DD-RSH-CAM gives B3NO6 (space group C2) a calculated energy band gap of 7.8 eV.
r2SCAN gives Ti2CrGa5 (space group P4/mmm) a calculated energy band gap of 0.0 eV.
PBEsol gives Pa2AlC2 (space group I4/mmm) a calculated energy band gap of 0.0 eV.
HSE06 with spin-orbit coupling gives Fr4Sr3CaBi4 (space group Pm) a calculated energy band gap of 0.8 eV.
r2SCAN predicts that LaCu2InO5 (space group P-1) has a calculated energy band gap of 0.5 eV.
r2SCAN+rVV10 gives ScAs3Se6 (space group Pm) a calculated energy band gap of 1.0 eV.
r2SCAN predicts that NaV3S6 (space group P-1) (spin-unpolarized) has a calculated energy band gap of 0.0 eV.
r2SCAN predicts that Mn2Ga6P (space group P-421m) has a calculated energy band gap of 0.0 eV.
r2SCAN+rVV10 predicts that C13Sb2H2Br6 (space group P-1) has a calculated energy band gap of 0.4 eV.
r2SCAN+rVV10 predicts that CuAuSeO4 (space group Imma) has a calculated energy band gap of 0.0 eV.
r2SCAN+rVV10 predicts that TiCu3P2 (space group P21/m) has a calculated energy band gap of 0.0 eV.
PBEsol gives LaCr2Th2N6 (space group I4/mmm) a calculated energy band gap of 0.0 eV.
r2SCAN+rVV10 predicts that Fe2HfSe4 (space group P4122) has a calculated energy band gap of 0.2 eV.
DD-RSH-CAM gives lithium scandate (space group I41/amd) a calculated energy band gap of 7.5 eV.
TASK gives vanadyl phosphate (space group C2/c) a calculated energy band gap of 2.4 eV.
PBEsol gives Co6Ni5Zn (space group P4/mmm) a calculated energy band gap of 0.0 eV.